First-principles data

Formula, Space group, Case, Method, Remark, ⁹¹Zr isotropic hyperfine coupling constant [MHz]
hafnium zirconate, Pc, "F–F complex (F_O–F_O), polar orthorhombic phase, Hf and Zr in alternate (001) planes, charge -1, spin 1/2, on the O site with 1 Hf and 2 Zr at a mean 2.11 Å and the O site with 1 Hf and 2 Zr at a mean 2.11 Å, about C1 symmetry, nucleus: Zr with 6 O at 2.09 to 2.55 Å and 1 F at 2.14 Å, 3.31 Å from the atom with the most spin", r2SCAN on HSE06 geometries, "hardly checked against measurements for such a metal; this charge is never the stable one; much of the isotropic part may be the PAW potential's error; the isotropic part is numerically unsure by about 3 MHz; the orbital term is left out, and may be large; the isotropic part lacks core polarization; in a test radical the isotropic part was over 25% off the all-electron value", -30.0
monoclinic zirconium(IV) oxide, P21/c, "In incorporated on the Zr sublattice, charge 0, spin 1/2, about C1 symmetry, nucleus: Zr with 7 O at 2.09 to 2.20 Å, 2.09 Å from the atom with the most spin", DD-PBE0 on HSE06 geometries, "a lower, rearranged state exists; the isotropic part is numerically unsure by about 3 MHz; the isotropic part lacks core polarization", 11.8